ordered InTe₀.₂₅Se₀.₅S₀.₂₅ (space group P3m1) by PBE+D3(BJ) => average volume per atom 30.1 Å3/atom